DFT results

- hydroxylated monoclinic HfO2(-111), with 2.3 terminal OH and 2.3 bridging OH per nm², I atom (in HHfI2O; bonded to Hf) of the adsorbed product of the step O-HfI3* + H2O → O-HfI2(OH)* + HI (earlier: HfI4 binds at O-H and loses I as HI), coverage 0.76 per nm²: r2SCAN ΔSCF on r2SCAN+rVV10 geometries (remark: not checked against measurements; the product may have lower forms) I 3d5/2 CLS vs. Hf-bonded I in gas-phase HfI4 -1.93 eV, initial-state component of the I 3d5/2 binding energy shift with respect to I bound to Hf in gaseous HfI4 -1.21 eV, I 3d5/2 final-state shift (screening part only) vs. Hf-bonded I in HfI4(g) -0.72 eV